We ran PBEsol on r²SCAN+rVV10 geometries on a slab model of the orthorhombic Pca21 HfO2 (111) surface (free-standing, 5 cation layers) (1×2 slab, polar c axis, OH⁻ and H⁺ adsorbed on the positive and negative faces respectively, 1 of each per 90 Å² cell) (remark: not checked against measurements; includes the effect of the field from its faces' net charge) and found that its slab energy in excess of the bulk crystal and free H2O at 0 K, divided by the total area of both surfaces is 1.178 J m⁻², its E_rel w.r.t. monoclinic P21/c bulk and H2O(g) at 0 K is 390.2 meV per cation and its reaction energy relative to the bare film per pair of charges added to the surfaces, with uptake of H2O (negative if favorable) is -2.740 eV. When a slab model of the orthorhombic Pca21 Hf0.5Zr0.5O2 (111) surface (free-standing, 2 cation layers) (polar c axis, alternating Hf and Zr planes, relaxed in-plane lattice parameters, as-cut areas used, clean surfaces labeled by the as-cut polarization) is calculated with LDA on r²SCAN+rVV10 geometries (remark: not checked against measurements; the film left that phase as it relaxed, and what it became depends on the search), the slab energy in excess of the bulk crystal divided by the total area of both surfaces is 1.005 J m⁻², the energy with respect to the bulk monoclinic (P21/c) phase is 755.4 meV per cation and the ΔE_vac (P+ surface minus P− surface) is -0.38 eV.